According to r2SCAN, CaPtO3 [P6322] has a formation energy per atom of -1.71 eV per atom.